Calculated properties

| Formula | Symmetry | Case | Functional | Result |
|---|---|---|---|---|
| Ru(TeO₃)₂ | P2₁/c, monoclinic | at T = 600 K | DFT-r2SCAN | cubic forces at classical thermal displacements percent of harmonic 22; four phonon percent of heat carrying phonons scattering 25; tunnelling percent of conductivity 16 |
| Ca5In2Sb6 | Pbam | at 600 K | r²SCAN+rVV10 | cubic forces at classical thermal displacements percent of harmonic 29; four phonon percent of heat carrying phonons scattering 14; tunnelling percent of conductivity 25 |
| Co₂O₃ | Pbca, orthorhombic | at T = 300 K | r²SCAN+U | cubic forces at classical thermal displacements percent of harmonic 10; four phonon percent of heat carrying phonons scattering 1; tunnelling percent of conductivity 1 |
| Be₄Te₃Se | P-4m2, tetragonal | at T = 600 K | DFT-r2SCAN | cubic forces at classical thermal displacements percent of harmonic 23; four phonon percent of heat carrying phonons scattering 16; tunnelling percent of conductivity 1 |
| Sr₃Bi₂Te₂S₄ | R-3m, rhombohedral | at T = 300 K | r²SCAN+rVV10 | cubic forces at classical thermal displacements percent of harmonic 20; four phonon percent of heat carrying phonons scattering 10; tunnelling percent of conductivity 7 |
| MgZn₇O₈ | Cm, monoclinic | at T = 600 K | DFT-r2SCAN | cubic forces at classical thermal displacements percent of harmonic 30; four phonon percent of heat carrying phonons scattering 19 |
| Sr₃Mn₂O₆ | I4/mmm, tetragonal | at T = 600 K | r²SCAN+U | cubic forces at classical thermal displacements percent of harmonic 21; four phonon percent of heat carrying phonons scattering 13; tunnelling percent of conductivity 17 |
| MgB₁₂C₂ | C2/c, monoclinic | at T = 600 K | DFT-r2SCAN | cubic forces at classical thermal displacements percent of harmonic 15; four phonon percent of heat carrying phonons scattering 5; tunnelling percent of conductivity 7 |
| MnAlCrO₄ | Imma, orthorhombic | at T = 600 K | r²SCAN+U | cubic forces at classical thermal displacements percent of harmonic 20; four phonon percent of heat carrying phonons scattering 7; tunnelling percent of conductivity 6 |
| double perovskite La₂CoFeO₆ | R-3, rhombohedral | at T = 300 K | r²SCAN+U | cubic forces at classical thermal displacements percent of harmonic 14; four phonon percent of heat carrying phonons scattering 16; tunnelling percent of conductivity 13 |
| BaSrMgTe₃ | Pnma, orthorhombic | at T = 600 K | r²SCAN+rVV10 | cubic forces at classical thermal displacements percent of harmonic 30; four phonon percent of heat carrying phonons scattering 19; tunnelling percent of conductivity 33 |
| Sr₂PtSbO₆ | C2/m, monoclinic | at T = 300 K | DFT-r2SCAN | cubic forces at classical thermal displacements percent of harmonic 16; four phonon percent of heat carrying phonons scattering 13; tunnelling percent of conductivity 5 |
| NiPd3Si4 | P21/m | at 300 K | DFT-r2SCAN | cubic forces at classical thermal displacements percent of harmonic 19; four phonon percent of heat carrying phonons scattering 5; tunnelling percent of conductivity 5 |
| PdTiTeO₆ | P-31c, trigonal | at T = 600 K | DFT-r2SCAN | cubic forces at classical thermal displacements percent of harmonic 20; four phonon percent of heat carrying phonons scattering 7; tunnelling percent of conductivity 11 |
| K₂SbB₃O₈ | P2₁/c, monoclinic | at T = 600 K | DFT-r2SCAN | cubic forces at classical thermal displacements percent of harmonic 19; four phonon percent of heat carrying phonons scattering 33; tunnelling percent of conductivity 63 |
| CsKSiSeS₂ | C2/m, monoclinic | at T = 300 K | r²SCAN+rVV10 | cubic forces at classical thermal displacements percent of harmonic 20; four phonon percent of heat carrying phonons scattering 22; tunnelling percent of conductivity 17 |
| Sn₃Se₂S₂ | C2/m, monoclinic | at T = 600 K | r²SCAN+rVV10 | cubic forces at classical thermal displacements percent of harmonic 26; four phonon percent of heat carrying phonons scattering 22; tunnelling percent of conductivity 11 |
| Ca₄IrO₆ | R-3c, rhombohedral | at T = 600 K | DFT-r2SCAN | cubic forces at classical thermal displacements percent of harmonic 22; four phonon percent of heat carrying phonons scattering 13; tunnelling percent of conductivity 27 |
| SrFeTeO₆ | C2, monoclinic | at T = 300 K | r²SCAN+U | cubic forces at classical thermal displacements percent of harmonic 15; four phonon percent of heat carrying phonons scattering 5; tunnelling percent of conductivity 3 |
| Au₂O(SeO₃)₂ | Pba2, orthorhombic | at T = 300 K | r²SCAN+rVV10 | cubic forces at classical thermal displacements percent of harmonic 14; four phonon percent of heat carrying phonons scattering 12; tunnelling percent of conductivity 7 |
| Ca₅FeO₆ | C2/m, monoclinic | at T = 600 K | r²SCAN+U | cubic forces at classical thermal displacements percent of harmonic 21; four phonon percent of heat carrying phonons scattering 25 |
| Co2TeO6 | P42/mnm | at 600 K | r²SCAN+U | cubic forces at classical thermal displacements percent of harmonic 17; four phonon percent of heat carrying phonons scattering 15; tunnelling percent of conductivity 3 |
| GaRuO4 | P21/c | at 300 K | DFT-r2SCAN | cubic forces at classical thermal displacements percent of harmonic 14; four phonon percent of heat carrying phonons scattering 4; tunnelling percent of conductivity 3 |
| CaGeO₃ perovskite | Pnma, orthorhombic | at T = 300 K | DFT-r2SCAN | cubic forces at classical thermal displacements percent of harmonic 14; four phonon percent of heat carrying phonons scattering 7; tunnelling percent of conductivity 9 |
| Ca₂CrN₃ | P-1, triclinic | at T = 300 K | DFT-r2SCAN | cubic forces at classical thermal displacements percent of harmonic 14; four phonon percent of heat carrying phonons scattering 6; tunnelling percent of conductivity 6 |
| PbO₂ | I4₁/amd, tetragonal | at T = 300 K | DFT-r2SCAN | cubic forces at classical thermal displacements percent of harmonic 16; four phonon percent of heat carrying phonons scattering 19; tunnelling percent of conductivity 7 |
| Ba2VS3F2 | Pnma | at 600 K | DFT-r2SCAN | cubic forces at classical thermal displacements percent of harmonic 29; four phonon percent of heat carrying phonons scattering 12; tunnelling percent of conductivity 17 |
| Mg2Cr3TiS8 | R-3m | at 600 K | DFT-r2SCAN | cubic forces at classical thermal displacements percent of harmonic 25; four phonon percent of heat carrying phonons scattering 8; tunnelling percent of conductivity 6 |
| HgO | P3221 | at 300 K | r²SCAN+rVV10 | cubic forces at classical thermal displacements percent of harmonic 19; four phonon percent of heat carrying phonons scattering 19; tunnelling percent of conductivity 7 |
| Ca₁₀(PO₄)₆S | P-3, trigonal | at T = 300 K | DFT-r2SCAN | cubic forces at classical thermal displacements percent of harmonic 13; four phonon percent of heat carrying phonons scattering 25; tunnelling percent of conductivity 49 |
| BaY₂S₄ | Pnma, orthorhombic | at T = 600 K | r²SCAN+rVV10 | cubic forces at classical thermal displacements percent of harmonic 25; four phonon percent of heat carrying phonons scattering 8; tunnelling percent of conductivity 14 |
| Zr₂Al₄C₅ | R-3m, rhombohedral | at T = 600 K | DFT-r2SCAN | cubic forces at classical thermal displacements percent of harmonic 18; four phonon percent of heat carrying phonons scattering 7; tunnelling percent of conductivity 4 |